r²SCAN run on Na2Tl5Ag3Mg2Hg2S14 (C222) finished: net moment = 0.00 μB/atom
HSE run on low-temperature 4H-SrMnO3 finished: energy of formation = -2.31 eV/atom